Computed values

compound & space group & system & functional & result \\
\hline
PCl3 & P63, no. 173 & at a pressure of 0.5 GPa & PET-MAD-S 1.6+D3(BJ) (machine-learned potential) & lowest Γ-point phonon frequency excluding acoustic modes (imaginary reported as negative) 53.56 1/cm \\
HfWB2 & Amm2, no. 38 & - & GGA-PBEsol & bulk resistivity at room temperature 15.9 μΩ·cm \\